Calculated properties

antiparallel (AP) bilayer SnSe2 at 50% of the sliding displacement from AbC/AcB to AbC/BaC (under a vertical pressure of 1 GPa, sites lettered from the bottom, anions in capitals) was studied in optB86b-vdW (remark: not checked against measurements; sensitive to the choice of valence shells), where its relative enthalpy H_rel (reference: AbC AcB stacking) equals 37.82 meV per unit cell and its vdW gap d_vdW (atomic plane to atomic plane) equals 2.887 Å.
an antiparallel HfSe2 homobilayer with the stacking sequence AbC CbA (under a vertical pressure of 2 GPa, sites lettered from the bottom, anions in capitals) was studied in rev-vdW-DF2 (remark: not checked against measurements; sensitive to the choice of valence shells), where its relative enthalpy H_rel (reference: AbC AcB stacking) equals 140.93 meV per unit cell and its vdW gap d_vdW (atomic plane to atomic plane) equals 3.367 Å.
an antiparallel PtS2 homobilayer with the stacking sequence AbC CbA (under a vertical pressure of 8 GPa, sites lettered from the bottom, anions in capitals) was studied in r2SCAN+rVV10 (remark: not checked against measurements), where its relative enthalpy H_rel (reference: AbC AcB stacking) equals 505.33 meV per unit cell and its vdW gap d_vdW (atomic plane to atomic plane) equals 3.107 Å.
an antiparallel ZrSe2 homobilayer with the stacking sequence AbC CbA (under a vertical pressure of 8 GPa, sites lettered from the bottom, anions in capitals) was studied in LDA (remark: not checked against measurements), where its relative enthalpy H_rel (reference: AbC AcB stacking) equals 318.79 meV per unit cell and its vdW gap d_vdW (atomic plane to atomic plane) equals 2.911 Å.
an antiparallel bilayer of PtSe2 with its upper layer shifted 1/6 of the cell's long diagonal from AbC CbA stacking (under a vertical pressure of 2 GPa, sites lettered from the bottom, anions in capitals, AbC AcB is at 1/3) was studied in r2SCAN+rVV10 (remark: not checked against measurements), where its relative enthalpy H_rel (reference: AbC AcB stacking) equals 146.28 meV per unit cell, its vdW gap d_vdW (atomic plane to atomic plane) equals 3.191 Å and its electrostatic potential step Δφ across the slab (vacuum above minus below) equals 20.3 mV.
Within r2SCAN+rVV10, an antiparallel bilayer of SnS2 midway between AbC AcB and AbC BaC stacking (under a vertical pressure of 1 GPa, sites lettered from the bottom, anions in capitals) (remark: not checked against measurements) is found to have a relative enthalpy H_rel (reference: AbC AcB stacking) of 25.48 meV per unit cell and a vdW gap d_vdW (atomic plane to atomic plane) of 3.028 Å.
an antiparallel bilayer of HfS2 midway between AbC AcB and AbC BaC stacking (under a vertical pressure of 1 GPa, sites lettered from the bottom, anions in capitals) was studied in LDA (remark: not checked against measurements), where its relative enthalpy H_rel (reference: AbC AcB stacking) equals 15.88 meV per unit cell and its vdW gap d_vdW (atomic plane to atomic plane) equals 2.853 Å.